- YCd2BiO6 (R3): GW (G0W0@HSE06) theoretical smallest direct gap 3.212 eV
- BaBO3 (P1): SCAN+rVV10 theoretical smallest direct gap 4.399 eV
- cubic Be<sub>4</sub>IrIn (F-43m, cubic), cell parameters taken from Be<sub>4</sub>IrAl: WC theoretical smallest direct gap 1.177 eV
- monoclinic Mg<sub>2</sub>Cd<sub>2</sub>STe<sub>3</sub> (Cm, monoclinic), under 1.5 GPa: HSEsol theoretical smallest direct gap 2.135 eV